First-principles data

Within r²SCAN, an O atom (bonded to 1 In, 1 Ga and 2 Zn; 2.67 Å from the defect) at interstitial H (charge -1; as H on metal; nearest metals Zn at 1.7 Å, In at 1.9 Å, Zn at 3.2 Å, Ga at 3.3 Å and Ga at 3.3 Å) in amorphous indium gallium zinc oxide with an atomic ratio of In:Ga:Zn = 1:1:2 (remark: such values missed their lab check; a learned potential made the glass; usually not the lowest form at this charge) is found to have a ¹⁷O quadrupole coupling constant (C_Q) of -2.54 MHz and a ηQ of 0.75.
An O atom (bonded to 4 In and 1 Ga; to 3 In and 1 Ga without the defect; 3.37 Å from the defect) at interstitial H (charge -1; as H on metal; nearest metals Zn at 1.6 Å, In at 2.0 Å, Zn at 3.0 Å, Ga at 3.1 Å and Zn at 3.2 Å) in amorphous indium gallium zinc oxide with an atomic ratio of In:Ga:Zn = 5:1:6 was studied in HSE06 on r2SCAN geometries (remark: such values missed their lab check; a learned potential made the glass; usually not the lowest form at this charge), where its ¹⁷O quadrupole coupling constant (C_Q) equals 3.21 MHz.
Within r²SCAN, an O atom (bonded to 1 In, 1 Ga and 1 Zn; 3.56 Å from the defect) at an O vacancy (charge +2; the missing O was bonded to 1 In, 1 Ga and 1 Zn; nearest metals Ga at 1.8 Å, Zn at 1.8 Å, In at 2.2 Å, Zn at 2.8 Å and Zn at 3.3 Å) in low-density amorphous InGaZnO4 (5.53 g/cm³) (remark: such values missed their lab check; a learned potential made the glass) is found to have a ¹⁷O quadrupole coupling constant (C_Q) of 5.05 MHz and a ηQ of 0.12.
Within HSE06 on r2SCAN geometries, an O atom (bonded to 2 In and 2 Ga at 1.91 to 2.40 Å) in amorphous indium gallium zinc oxide with an atomic ratio of In:Ga:Zn = 2:1:1 (defect-free, quenched sample 4) (remark: such values missed their lab check; a learned potential made the glass) is found to have a ¹⁷O quadrupole coupling constant (C_Q) of 1.29 MHz.
An O atom (of a hydroxyl; neighbours Ga at 2.15 Å (which has 6 O), In at 2.26 Å (5 O), In at 2.40 Å (5 O); H at 0.998 Å; 1.0 Å from the defect) at interstitial H (charge -1; as a hydroxyl; nearest metals Ga at 2.4 Å, Zn at 2.6 Å, In at 2.7 Å, Ga at 2.8 Å and In at 2.9 Å) in amorphous indium gallium zinc oxide with an atomic ratio of In:Ga:Zn = 3:2:1 was studied in r²SCAN (remark: such values missed their lab check; a learned potential made the glass; it may ionize in a larger cell; metals trap two of the electrons, and in HSE06 such forms are almost never as stable as charge +1), where its ¹⁷O quadrupole coupling constant (C_Q) equals -4.43 MHz and its ηQ equals 0.65.
Within r²SCAN, an O atom (bonded to 4 In; 3.32 Å from the defect) at an O vacancy (charge 0; the missing O was bonded to 4 In; nearest metals In at 2.0 Å, In at 2.1 Å, In at 2.3 Å, In at 2.4 Å and In at 3.5 Å) in indium zinc oxide (amorphous, 5 In per 1 Zn) (remark: such values missed their lab check; a learned potential made the glass; it may ionize in a larger cell) is found to have a ¹⁷O quadrupole coupling constant (C_Q) of 2.92 MHz and a ηQ of 0.35.
An O atom (bonded to 3 Ga; 3.81 Å from the defect) at an O vacancy holding one H (charge -1; as H on metal; the missing O was bonded to 4 Ga; nearest metals Ga at 1.9 Å, Ga at 2.1 Å, Ga at 2.2 Å, Ga at 2.3 Å and Ga at 3.2 Å) in am-Ga2O3 was studied in HSE06 on r2SCAN geometries (remark: such values missed their lab check; a learned potential made the glass; metals trap two of the electrons, and in HSE06 such forms are almost never as stable as charge +1), where its ¹⁷O quadrupole coupling constant (C_Q) equals 6.10 MHz.
Within HSE06 on r2SCAN geometries, an O atom (bonded to 3 In and 1 Zn; 2.69 Å from the defect) at an O vacancy holding one H (charge -1; as H on metal; the missing O was bonded to 1 In and 2 Zn; nearest metals Zn at 1.8 Å, Zn at 2.0 Å, In at 2.2 Å, In at 3.2 Å and Zn at 3.3 Å) in indium zinc oxide (amorphous, 1 In per 2 Zn) (remark: such values missed their lab check; a learned potential made the glass; it may ionize in a larger cell; metals trap two of the electrons, and in HSE06 such forms are almost never as stable as charge +1) is found to have a ¹⁷O quadrupole coupling constant (C_Q) of 2.97 MHz.
Within r²SCAN, an O atom (bonded to 4 In; 2.90 Å from the defect) at interstitial H (charge -1; as a hydroxyl; nearest metals In at 2.5 Å, In at 2.8 Å, In at 2.8 Å, Ga at 2.8 Å and Zn at 2.9 Å) in amorphous indium gallium zinc oxide with an atomic ratio of In:Ga:Zn = 10:1:1 (remark: such values missed their lab check; a learned potential made the glass; it may ionize in a larger cell; metals trap two of the electrons, and in HSE06 such forms are almost never as stable as charge +1; includes a lasting rearrangement of the glass) is found to have a ¹⁷O quadrupole coupling constant (C_Q) of -2.68 MHz and a ηQ of 0.51.
Within r²SCAN, an O atom (bonded to 1 In and 3 Zn at 1.92 to 2.14 Å) in indium zinc oxide (amorphous, 2 In per 1 Zn) (defect-free, quenched sample 2) (remark: such values missed their lab check; a learned potential made the glass) is found to have a ¹⁷O quadrupole coupling constant (C_Q) of 1.37 MHz and a ηQ of 0.37.
An O atom (bonded to 1 In, 1 Ga and 1 Zn at 1.86 to 2.16 Å) in amorphous In-Ga-Zn oxide (In:Ga:Zn = 4:2:3) (defect-free, quenched sample 3) was studied in HSE06 on r2SCAN geometries (remark: such values missed their lab check; a learned potential made the glass), where its ¹⁷O quadrupole coupling constant (C_Q) equals 4.93 MHz.
Within LAK on r2SCAN geometries, an O atom (bonded to 2 Ga; to 3 Ga without the defect; 1.85 Å from the defect) at an O vacancy (charge +2; the missing O was bonded to 4 Ga; nearest metals Ga at 1.9 Å, Ga at 2.1 Å, Ga at 2.2 Å, Ga at 2.4 Å and Ga at 3.6 Å) in amorphous Ga-Zn oxide (Ga:Zn = 5:1) (remark: such values missed their lab check; a learned potential made the glass) is found to have a ¹⁷O quadrupole coupling constant (C_Q) of 4.51 MHz.
Within LAK on r2SCAN geometries, an O atom (bonded to 4 Zn; 3.16 Å from the defect) at an O vacancy (charge +2; the missing O was bonded to 1 Ga and 2 Zn; nearest metals Zn at 2.3 Å, Zn at 2.6 Å, Zn at 2.7 Å, Zn at 2.7 Å and Ga at 3.1 Å) in amorphous Ga-Zn oxide (Ga:Zn = 1:5) (remark: such values missed their lab check; a learned potential made the glass; includes a lasting rearrangement of the glass) is found to have a ¹⁷O quadrupole coupling constant (C_Q) of -2.42 MHz.
Within HSE06 on r2SCAN geometries, an O atom (bonded to 3 In and 1 Zn at 1.90 to 2.38 Å) in amorphous indium gallium zinc oxide with an atomic ratio of In:Ga:Zn = 4:1:1 (defect-free, quenched sample 4) (remark: such values missed their lab check; a learned potential made the glass) is found to have a ¹⁷O quadrupole coupling constant (C_Q) of -3.11 MHz.
Within r²SCAN, an O atom (bonded to 4 In at 2.12 to 2.19 Å) in amorphous indium gallium zinc oxide with an atomic ratio of In:Ga:Zn = 5:1:3 (defect-free, quenched sample 4) (remark: such values missed their lab check; a learned potential made the glass) is found to have a ¹⁷O quadrupole coupling constant (C_Q) of 2.60 MHz and a ηQ of 0.69.
Within r²SCAN, an O atom (bonded to 3 Ga; 3.27 Å from the defect) at an O vacancy holding two H (charge +2; as one H on metal and a hydroxyl; the missing O was bonded to 4 Ga; nearest metals Ga at 1.8 Å, Ga at 2.0 Å, Ga at 2.2 Å, Ga at 2.2 Å and Ga at 3.3 Å) in amorphous In-Ga oxide (In:Ga = 1:2) (remark: such values missed their lab check; a learned potential made the glass) is found to have a ¹⁷O quadrupole coupling constant (C_Q) of 4.67 MHz and a ηQ of 0.45.
Within HSE06 on r2SCAN geometries, an O atom (bonded to 3 Ga; to 4 Ga without the defect; 3.15 Å from the defect) at an O vacancy holding two H (charge 0; as two H on metals; the missing O was bonded to 1 In and 3 Ga; nearest metals Ga at 2.1 Å, Ga at 2.1 Å, In at 2.3 Å, Ga at 2.8 Å and In at 3.5 Å) in amorphous In-Ga oxide (In:Ga = 1:5) (remark: such values missed their lab check; a learned potential made the glass) is found to have a ¹⁷O quadrupole coupling constant (C_Q) of 4.71 MHz.
An O atom (bonded to 1 In and 3 Zn; 2.73 Å from the defect) at interstitial H (charge -1; as H on metal; nearest metals Zn at 1.6 Å, Zn at 1.7 Å, Zn at 2.7 Å, Zn at 2.7 Å and Zn at 2.8 Å) in amorphous In-Zn oxide (In:Zn = 1:5) was studied in LAK on r2SCAN geometries (remark: such values missed their lab check; a learned potential made the glass; usually not the lowest form at this charge), where its ¹⁷O quadrupole coupling constant (C_Q) equals -1.59 MHz.
Within HSE06 on r2SCAN geometries, an O atom (bonded to 1 In and 2 Ga at 1.86 to 2.13 Å) in amorphous In-Ga-Zn oxide (In:Ga:Zn = 1:3:2) (defect-free, quenched sample 3) (remark: such values missed their lab check; a learned potential made the glass) is found to have a ¹⁷O quadrupole coupling constant (C_Q) of 3.77 MHz.
An O atom (bonded to 3 In; to 4 In without the defect; 3.66 Å from the defect) at interstitial H (charge +1; as a hydroxyl; nearest metals In at 2.5 Å, In at 2.6 Å, In at 2.7 Å, In at 2.7 Å and In at 2.7 Å) in am-In2O3 was studied in LAK on r2SCAN geometries (remark: such values missed their lab check; a learned potential made the glass), where its ¹⁷O quadrupole coupling constant (C_Q) equals 4.96 MHz.
An O atom (bonded to 1 In and 3 Zn; 3.94 Å from the defect) at an O vacancy holding two H (charge +2; as one H on metal and a hydroxyl; the missing O was bonded to 2 In and 2 Zn; nearest metals Zn at 1.8 Å, Zn at 2.3 Å, In at 2.5 Å, In at 2.6 Å and Zn at 2.8 Å) in indium zinc oxide (amorphous, 1 In per 3 Zn) was studied in LAK on r2SCAN geometries (remark: such values missed their lab check; a learned potential made the glass), where its ¹⁷O quadrupole coupling constant (C_Q) equals -1.78 MHz.
Within HSE06 on r2SCAN geometries, an O atom (bonded to 2 Ga and 2 Zn; to 2 Ga and 1 Zn without the defect; 2.36 Å from the defect) at interstitial H (charge +1; as a hydroxyl; nearest metals Zn at 2.4 Å, In at 2.4 Å, Zn at 2.6 Å, Ga at 2.7 Å and Zn at 2.9 Å) in amorphous In-Ga-Zn oxide (In:Ga:Zn = 2:2:1) (remark: such values missed their lab check; a learned potential made the glass) is found to have a ¹⁷O quadrupole coupling constant (C_Q) of 1.60 MHz.
An O atom (bonded to 1 In and 3 Zn at 1.95 to 2.08 Å) in amorphous In-Zn oxide (In:Zn = 1:1) (defect-free, quenched sample 2) was studied in r²SCAN (remark: such values missed their lab check; a learned potential made the glass), where its ¹⁷O quadrupole coupling constant (C_Q) equals -3.21 MHz and its ηQ equals 0.51.
Within r2SCAN with semicore states, an O atom (bonded to 2 In and 1 Ga at 1.88 to 2.21 Å) in amorphous indium gallium zinc oxide with an atomic ratio of In:Ga:Zn = 1:3:6 (defect-free, quenched sample 2) (remark: such values missed their lab check; a learned potential made the glass; the sign means little, as η is near 1) is found to have a ¹⁷O quadrupole coupling constant (C_Q) of 1.99 MHz.
An O atom (of a hydroxyl; neighbours Ga at 1.88 Å (which has 4 O), Ga at 2.04 Å (5 O); H at 0.966 Å; 0.97 Å from the defect) at interstitial H (charge -1; as a hydroxyl; nearest metals Ga at 2.5 Å, Ga at 2.6 Å, Ga at 2.9 Å, Ga at 3.0 Å and Zn at 3.2 Å) in amorphous indium gallium zinc oxide with an atomic ratio of In:Ga:Zn = 1:2:1 was studied in HSE06 on r2SCAN geometries (remark: such values missed their lab check; a learned potential made the glass; metals trap two of the electrons, and in HSE06 such forms are almost never as stable as charge +1; the sign means little, as η is near 1), where its ¹⁷O quadrupole coupling constant (C_Q) equals 7.77 MHz and its ηQ equals 0.84.
Within LAK on r2SCAN geometries, an O atom (of a hydroxyl; neighbours In at 2.14 Å (which has 5 O), In at 2.21 Å (5 O), In at 2.54 Å (6 O); H at 1.002 Å; 1.0 Å from the defect) at interstitial H (charge -1; as a hydroxyl; nearest metals In at 2.4 Å, In at 2.5 Å, In at 2.6 Å, Ga at 2.9 Å and In at 2.9 Å) in indium gallium oxide (amorphous, 3 In per 1 Ga) (remark: such values missed their lab check; a learned potential made the glass; it may ionize in a larger cell; metals trap two of the electrons, and in HSE06 such forms are almost never as stable as charge +1) is found to have a ¹⁷O quadrupole coupling constant (C_Q) of 4.67 MHz and a ηQ of 0.77.
Within r²SCAN, an O atom (bonded to 2 In and 1 Zn; 3.09 Å from the defect) at interstitial H (charge -1; as H on metal; nearest metals Zn at 1.6 Å, Zn at 1.9 Å, Zn at 2.1 Å, Zn at 2.3 Å and Zn at 3.0 Å) in amorphous indium gallium zinc oxide with an atomic ratio of In:Ga:Zn = 2:1:3 (remark: such values missed their lab check; a learned potential made the glass; usually not the lowest form at this charge) is found to have a ¹⁷O quadrupole coupling constant (C_Q) of 4.15 MHz and a ηQ of 0.80.
Within LAK on r2SCAN geometries, an O atom (bonded to 3 In and 1 Ga at 1.96 to 2.39 Å) in indium gallium oxide (amorphous, 2 In per 1 Ga) (defect-free, quenched sample 1) (remark: such values missed their lab check; a learned potential made the glass) is found to have a ¹⁷O quadrupole coupling constant (C_Q) of 3.81 MHz.
An O atom (bonded to 1 In and 2 Ga; 2.62 Å from the defect) at interstitial H (charge -1; as H on metal; nearest metals Ga at 1.7 Å, In at 2.0 Å, Ga at 3.3 Å, In at 3.3 Å and In at 3.4 Å) in indium gallium oxide (amorphous, 1 In per 1 Ga) was studied in r²SCAN (remark: such values missed their lab check; a learned potential made the glass; usually not the lowest form at this charge), where its ¹⁷O quadrupole coupling constant (C_Q) equals 6.43 MHz and its ηQ equals 0.19.
An O atom (bonded to 2 In and 2 Zn; 2.70 Å from the defect) at interstitial H (charge -1; as a hydroxyl; nearest metals Ga at 2.4 Å, Zn at 2.4 Å, Zn at 2.6 Å, Zn at 2.7 Å and Zn at 2.9 Å) in amorphous In-Ga-Zn oxide (In:Ga:Zn = 2:1:2) was studied in LAK on r2SCAN geometries (remark: such values missed their lab check; a learned potential made the glass; metals trap two of the electrons, and in HSE06 such forms are almost never as stable as charge +1; includes a lasting rearrangement of the glass), where its ¹⁷O quadrupole coupling constant (C_Q) equals 1.79 MHz.
Within LAK on r2SCAN geometries, an O atom (bonded to 2 In and 2 Zn; to 3 In and 1 Zn without the defect; 2.53 Å from the defect) at an O vacancy holding one H (charge -1; as H on metal; the missing O was bonded to 3 In and 1 Zn; nearest metals In at 1.7 Å, In at 2.1 Å, In at 2.5 Å, In at 2.7 Å and Zn at 3.7 Å) in amorphous indium gallium zinc oxide with an atomic ratio of In:Ga:Zn = 3:1:2 (remark: such values missed their lab check; a learned potential made the glass; it may ionize in a larger cell; metals trap two of the electrons, and in HSE06 such forms are almost never as stable as charge +1) is found to have a ¹⁷O quadrupole coupling constant (C_Q) of 2.68 MHz.
Within LAK on r2SCAN geometries, an O atom (bonded to 1 Ga and 2 Zn; 3.42 Å from the defect) at an O vacancy (charge 0; the missing O was bonded to 1 Ga and 3 Zn; nearest metals Ga at 1.6 Å, Zn at 1.8 Å, Zn at 2.5 Å, Zn at 2.7 Å and Ga at 3.6 Å) in amorphous Ga-Zn oxide (Ga:Zn = 1:1) (remark: such values missed their lab check; a learned potential made the glass; the sign means little, as η is near 1) is found to have a ¹⁷O quadrupole coupling constant (C_Q) of -3.28 MHz.